DFT results

Formula  System  Method  Remark  Result
gas-phase dissociative ionization e⁻ + NbMe3 → NbMe2⁺ + CH3 + 2 e⁻  -  B2GP-PLYP-D3(BJ)//ωB97X-D3(BJ)  not checked against measurements  thermodynamic threshold energy at 0 K 9.35 eV
polar orthorhombic (Pca21) ZrO2 with Tb on 6.25% of the cation sites and compensating vacancies on 1.56% of the O sites  no applied stress, random alloy modelled by one Zr30Tb2O63 SQS, single-domain, axis convention: 1 the longest axis, 3 parallel to P on the fluorite-referenced branch  r²SCAN  not checked against measurements  piezoelectric strain coefficient d33 -1.1 pm/V; piezoelectric strain coefficient d31 -1.6 pm/V; piezoelectric strain coefficient d32 -3.4 pm/V; piezoelectric strain coefficient d15 -1.3 pm/V; piezoelectric strain coefficient d24 11.0 pm/V; effective thin-film piezoelectric constant d33,f, clamped in plane, along c -2.73 pm/V
a-Al2O3 (7.2 OH/nm²)  reaction OH* + iPrOH → OiPr* + H2O (iPrOH = isopropanol), surface cell area 1.11 nm², p = 10 Pa  transition-state theory on rev-vdW-DF2//r2SCAN+rVV10  not checked against measurements; one patch of a glass that a learned potential made; the slab has a lower form  EA (Arrhenius) for volatile product desorption at 250 °C 0.47 eV; lg(k_des/s⁻¹) for gaseous product desorption, T = 250 °C 11.5
amorphous In-Ga-Zn-O (In:Ga:Zn = 3:1:2)  H atom (neighbours In at 1.94 Å (which has 4 O), In at 2.02 Å (4 O), In at 2.15 Å (5 O); nearest O at 2.46 and 2.76 Å) at an O vacancy holding two H (charge 0; as two H on metals; the missing O was bonded to 4 In; nearest metals In at 1.9 Å, In at 2.2 Å, In at 2.4 Å, In at 2.4 Å and Ga at 3.4 Å)  r²SCAN  such values missed their lab check, which had only other elements; a learned potential made the glass  electric quadrupole coupling constant C_Q of the ²H nucleus 0.041 MHz; EFG tensor asymmetry 0.75
gas-phase reaction Ru(EtCp)(dmpd) + H2 → Ru(EtCp)H + Hdmpd  dmpd: 2,4-dimethylpentadienyl  transition-state theory on ωB97M(2)//PBE0-D3(BJ)  not checked against measurements; the saddle lies below the separated products; oxidative addition wasn't searched  log10 of the reaction frequency per molecule (s⁻¹) in 100 Pa of co-reactant at 200 °C -21.4; log10 of the reaction frequency per molecule (s⁻¹) in 100 Pa of co-reactant at 300 °C -15.6; log10 of the reaction frequency per molecule (s⁻¹) in 100 Pa of co-reactant at 400 °C -11.5
CH3CH(CH3)OH/Rh(111)  -  rev-vdW-DF2  this method missed its lab check  adsorbate binding energy (negative = attractive) -0.83 eV; reaction energy to form it from the gases CH4, H2O and H2 1.31 eV
HF* → F* + H* on Al/Rh-terminated RhAl(110)  -  RPBE//rev-vdW-DF2  -  intrinsic activation energy of the surface step, from the adsorbed reactant 0.29 eV; saddle-point energy with respect to the gaseous reactant 0.20 eV
Cu2O(100) with a bridging OH density of 5.6 nm⁻², as a model of the native oxide on Cu  reaction CoCp2 → Co(C5H5)* + C5H5* (CoCp2 = bis(cyclopentadienyl)cobalt), 1.43 nm² surface unit cell  r2SCAN+rVV10  not checked against measurements  reaction energy with the products still adsorbed, referenced to the separated reactants 0.43 eV
gaseous SnF(OH)  name: fluoro(hydroxo)tin  B2GP-PLYP-D3(BJ)//ωB97X-D3(BJ)  not checked against measurements  vertical IE 10.72 eV; adiabatic IP 10.29 eV; vertical first electron affinity 0.54 eV; adiabatic electron affinity 0.73 eV; negative-ion vertical detachment energy 0.84 eV
polar Pca2₁ phase of ZrO2 with 6.25 cat.% Al and F on 3.12% of anion sites  no applied stress, random alloy modelled by one Zr30Al2O62F2 SQS, single-domain, axis convention: 1 the longest axis, 3 parallel to P on the fluorite-referenced branch  HSE06  not checked against measurements  stress-form piezoelectric constant (e33) -1.48 C/m2; stress-form piezoelectric constant (e31) -2.43 C/m2; stress-form piezoelectric constant (e32) -1.81 C/m2; stress-form piezoelectric constant (e15) -0.54 C/m2; stress-form piezoelectric constant (e24) 0.69 C/m2
the aqueous cleavage of the Si-Sb bond of SiH2(OH)-SbH2 (a cluster model of antimony-doped silicon) by water  3 further explicit waters, in pure water, direct path with no adduct  LC-ωPBE-D3(BJ)/SMD//B3LYP-D4  this method missed its lab check  relative Gibbs energy of the pre-reactive complex (25 °C, separated reactants as zero) 13.8 kJ mol⁻¹; ΔG_TS1 vs. isolated reactants (Si-O forms, Si-Sb breaks, H transfer, 25 °C) 66.2 kJ mol⁻¹; G(intermediate) − G(separated reactants) at 25 °C (bond broken, new group on the center) 46.5 kJ mol⁻¹; Gibbs free energy of the second transition state (H transfer) relative to the separated reactants at 25 °C 45.9 kJ mol⁻¹; Gibbs free energy of the product complex relative to the separated reactants at 25 °C -58.4 kJ mol⁻¹
amorphous In-Ga-Zn-O (In:Ga:Zn = 2:2:1)  O atom (bonded to 2 In and 1 Ga at 2.00 to 2.12 Å), undefected host, quenched structure no. 6  LAK on r2SCAN geometries  such values missed their lab check; a learned potential made the glass  ¹⁷O NMR quadrupolar coupling parameter C_Q 3.16 MHz